DFT results

Experiment gives SnO2 (P42/mnm) a band gap of 3.5 eV (n-type electrode). DD-r2SCANH gives rutile SnO<sub>2</sub> [#136] a calculated width of the largest electronic gap close to E<sub>F</sub> of 4.020 eV and a calculated E<sub>LUMO</sub> − E<sub>HOMO</sub> of 4.020 eV. r2SCAN+D4 predicts that a sheet of Ga4Se3S [Cm] (2 layers) (remark: doubtful) has an EA of 3.8 eV. DFT (PBEsol) predicts that Sn<sub>2</sub>Al<sub>3</sub>PtCa<sub>3</sub> [#189] has a K<sub>0</sub> of 66 GPa. DFT-LDA predicts that the (010) surface of Pb5SnS6 [C2/m] (18.7 Å film) (remark: doubtful: the k-points may have missed a band edge, or a crossing of bands) has an IP of 4.3 eV. LAK gives an As atom occupying a Se lattice site (site 1 of 2) in a sheet of In<sub>2</sub>SSe<sub>2</sub> (1 in every 8 substituted) a net μ<sub>spin</sub> per cell of 1 Bohr magnetons and a largest atomic spin magnetic moment of 0.410 Bohr magnetons. DFT (PBEsol) predicts that a neutral vacancy on the Fe sublattice (site 2 of 3) in PdFe<sub>3</sub>Ti<sub>4</sub> [#123] (32 atoms per supercell) has a density of electronic states g(E) within roughly 0.4 eV on either side of the Fermi level of 0.894 states/eV per atom, a spin polarization near the Fermi level of 8.21 %, a net μ<sub>spin</sub> per cell of 0.945 Bohr magnetons and a largest atomic spin magnetic moment of 0.458 Bohr magnetons. DFT (PBEsol) gives Ca<sub>2</sub>NCl(11-20) surface [#194] (slab thickness = 5.4 Å) an IP of 3.0 eV. PET-MAD-S 1.6 (machine-learned potential) gives Ca<sub>3</sub>Sr<sub>4</sub>(110) surface [#139] (slab thickness = 9.7 Å) a surface energy of 0.4 J m⁻². hybrid DFT (HSE06) gives a neutral H interstitial in Nb<sub>2</sub>TaV<sub>2</sub>C<sub>5</sub> [#12] (30 atoms per supercell) a density of electronic states g(E) within roughly 0.4 eV on either side of the Fermi level of 0.302 states/eV per atom. WC predicts that ordered Sr<sub>0.2</sub>Ca<sub>0.8</sub>S(010) surface [#12] (slab thickness = 8.1 Å) has an IP of 4.1 eV. MACE-MPA-0 (machine-learned potential) predicts that AgBa<sub>2</sub>Si(11-20) surface [#160] (slab thickness = 4.6 Å) has a surface energy of 0.5 J m⁻². DFT (r2SCAN) predicts that ordered Mg<sub>0.75</sub>Hg<sub>0.25</sub>Se<sub>0.5</sub>Te<sub>0.5</sub> [#38] has an average volume per atom of 30 Å³/atom. hybrid DFT (HSE06) predicts that L12 SnPt<sub>3</sub>(311) surface (slab thickness = 3.6 Å) has a calculated bandgap of 0.0 eV. r2SCAN+D3(BJ) predicts that a sheet of WMo2S6 [Cm] (2 layers) (remark: doubtful) has an IP of 5.6 eV. PET-OMat-S (machine-learned potential) gives a Cl atom occupying a Te lattice site in PdTe<sub>2</sub> [#164] (1 in every 36 substituted) a substitutional energy of -0.3 eV. r2SCAN+SOC gives Sn substituting for V (12-fold site) in V3B2 [P4/mbm] (1 in 18) a substitutional energy of 2.7 eV. optB88-vdW predicts that a Ga atom occupying a Co lattice site (site 2 of 2) in Co<sub>2</sub>Fe<sub>4</sub>Mn [#42] (dopant: Ga, 25%) has a density of electronic states g(E) within roughly 0.4 eV on either side of the Fermi level of 1.137 states/eV per atom, a spin polarization near the Fermi level of 0.29 %, a net μ<sub>spin</sub> per cell of 24.38 Bohr magnetons and a largest atomic spin magnetic moment of 2.545 Bohr magnetons. DFT (r2SCAN) predicts that a neutral vacancy on the O sublattice (4-fold site) in AlNiScO<sub>4</sub> [#74] (28 atoms per supercell) (remark: not the ground state) has a maximum host-atom displacement Δr<sub>max</sub> of 0.166 Å. hybrid DFT (HSE06) gives the (110) surface of Co4PtNi [Pmm2] (8.2 Å film) (remark: doubtful: it includes the strain energy of another functional's geometry) a surface energy of 1.6 J m⁻². PET-OMAD-S (machine-learned potential) predicts that InAlGaAs2Sb [P1] has a K<sub>0</sub> of 55 GPa. DFT (PBEsol) gives an Al atom occupying a Zn lattice site (site 2 of 5) in Zn<sub>12</sub>Ag<sub>3</sub>Ti [#123] (dopant: Al, 8.33%) a density of electronic states g(E) within roughly 0.4 eV on either side of the Fermi level of 0.380 states/eV per atom. WC predicts that Si<sub>3</sub>CO<sub>8</sub> [#5] has a m<sub>e</sub>* of 1.28 mₑ. DFT (r2SCAN) gives the (110) surface of NbCoNiAl [F-43m] (6.3 Å film) a calculated bandgap of 0.0 eV. r2SCAN+rVV10 predicts that the (110) surface of Zr4RuRh [P4/mmm] (4.6 Å film) has a workfunction of 3.9 eV. DFT (r2SCAN) predicts that TaGaO<sub>4</sub>(010) surface [#33] (slab thickness = 4.6 Å) has an average nearest-neighbour interatomic distance of 1.853 Å, a film thickness (nucleus to nucleus) of 4.495 Å and a minimum distance between any two atoms of 1.818 Å. hybrid DFT (HSE06) predicts that CuNi<sub>3</sub>(110) surface [#123] (slab thickness = 3.5 Å) has a calculated bandgap of 0.0 eV. DFT (r2SCAN) gives a Si atom occupying a Ge lattice site (4-fold site) in ZnRh<sub>4</sub>La<sub>2</sub>Ge<sub>3</sub> [#21] (1 in every 9 substituted) a substitutional energy of -0.3 eV. MS-B86bl predicts that a Sb atom occupying a Pt lattice site in PtS<sub>2</sub>O<sub>8</sub> [#12] (1 in every 4 substituted) has a calculated width of the largest electronic gap close to E<sub>F</sub> of 0.952 eV and a calculated E<sub>LUMO</sub> − E<sub>HOMO</sub> of 0.477 eV. DFT-LDA gives Y<sub>2</sub>SbTe(110) surface [#123] (slab thickness = 9.2 Å) a calculated bandgap of 0.0 eV. hybrid DFT (HSE06) predicts that AlPtCa [#129] (remark: doubtful: it includes the strain energy of another functional's geometry) has a heat of formation of -1.0 eV/atom. SevenNet-l3i5 (machine-learned potential) predicts that a Mn atom occupying a Ni lattice site in Ni<sub>3</sub>Pt [#194] (1 in every 18 substituted) has a substitutional energy of -0.2 eV. DFT (r2SCAN) predicts that a Ga atom occupying a Ge lattice site in L12 Fe<sub>3</sub>Ge (1 in every 8 substituted) has a lattice parameter a of 3.661 Å, a mean dopant–neighbour distance over the 12 closest atoms of 2.587 Å and a change in average atomic volume of -0.439 %.